Formula & Functional & Remark & d-band center of surface-layer Ir relative to the Fermi level [eV] \\
\hline
two-monolayer pseudomorphic Ir film on Ru(0001) & r²SCAN+rVV10 & the program warned about an electronic state; the added element's arrangement is assumed & -2.33 \\
Ir(110)-(1×2), with missing rows & r²SCAN+rVV10 & - & -2.12 \\